Simulation summary

formula & space group & system & theory & ⟨dNN⟩ [Å] & minimum first-shell distance around Mo [Å] & maximum first-shell Mo–neighbour separation r_max [Å] \\
\hline
NiAs-type MoN & P63/mmc & -2.4% biaxial strain in the (10-10) plane, other dimensions held & DFT-PBEsol & 2.122 & 2.122 & 2.125 \\